1. BiSbTe$_{3}$ (No. 10), Sc$_\text{Bi}$, chemically ordered alloy: r2SCAN+rVV10 with HSE06 band edges (remark: this method missed its lab check) only stable charge 0.00 e
2. Ge$_{4}$Se$_{3}$S (No. 2), Sr$_\text{Ge}$, ordered alloy, 2i site coordinated by 1 S and 2 Se, mean distance 2.53 Å: hybrid DFT (HSE06) only stable charge 0.00 e